DFT results

Compound & Symmetry & Method & Excess enthalpy over a mechanical mixture of Fm-3m PbTe and Fm-3m PbSe [meV per atom] \\
\hline
tetragonal Pb2TeSe & P4/mmm & GGA-PBE & 31.55 \\